crystal & space group & functional & result \\
\hline
C8H24MnN2Se10Sn4 & I-4 & r²SCAN+rVV10 & shortest H–C distance 1.09 Å; shortest N–C distance 1.49 Å; shortest Sn–Se distance 2.48 Å; shortest Mn–Se distance 2.53 Å \\
Pd$_2$Sr$_3$Sb$_3$ & Cmcm, orthorhombic & r²SCAN+rVV10 & shortest Pd–Sb distance 2.71 Å; shortest Sr–Sb distance 3.28 Å \\